Within non-SCC DFTB (tight binding), alpha-quartz SiO2 in P3221 (+1.5% uniaxial strain along [0001]) is found to have an E_strained − E_unstrained of 0.585 meV atom⁻¹ and a σ (uniaxial, tension positive) of 1.012 GPa.
Li4NbO4 in I4/m, tetragonal (+1.5% (001) biaxial strain) was studied in PBEsol (remark: doubtful: the k-mesh, or the interpolation on it, may be too coarse), where its DOS near E_F (about ±0.2 eV) equals 0.030 states/eV per atom.